DFT results

| compound | space group | case | method | DOS within ~0.2 eV of EF [states/eV per atom] |
|---|---|---|---|---|
| Cu2In | Cmcm | at a pressure of 2 GPa | MS-B86bl | 0.277 |
| Ba2Y2LiAg3 | I4mm | -0.5% uniaxial strain along [001] | WC+SOC | 0.922 |
| CaIr2As2 | I4/mmm | - | PBEsol | 0.411 |
| Mg2Y3Sc | P4/mmm | +1.5% axial strain in the [100] direction | HSE06 | 1.031 |